Formula; Space group; Case; Functional; E_vac − E_CBM [eV]
AgP3O8; C2/m; (110) surface, 8.2 Å film; mBEEF; 3.06
SrNbNO2; I4cm; (100) surface, 11.1 Å film; GGA-PBEsol; 3.20